Simulation summary

| formula | space group | theory | DOS near E_F (about ±0.2 eV) [states/eV per atom] | G_VRH [GPa] | Young's modulus (Voigt–Reuss–Hill average) [GPa] | ν (Hill average) | polycrystalline longitudinal sound velocity [km s⁻¹] | polycrystalline transverse sound velocity [km s⁻¹] |
|---|---|---|---|---|---|---|---|---|
| orthorhombic CaYIr2Ga | No. 44 | DFT-r2SCAN | 0.520 | 44.83 | 119.2 | 0.329 | 4.282 | 2.160 |